Calculated properties

* Ta2Mo2CN3 (P4/mmm), at 8 GPa: LDA (VWN) density of states within about 0.2 eV of the Fermi energy 0.608 states/eV per atom